First-principles data

an O vacancy near the interface of amorphous La2O3 on amorphous SiO2, 1.6 Å into the amorphous SiO2 from interface 1, at a site bonded to 2 Si by r2SCAN meta-GGA (remark: one site in one model; a metastable level in HSE06; the defect moves or rebonds away from this site; a nearby site is lower; a lower state of another sort isn't counted; not converged with the cell's size; the same calculation in HSE06 missed its lab check) -> Et − Ev (+2/+1), a-La2O3 3.70 eV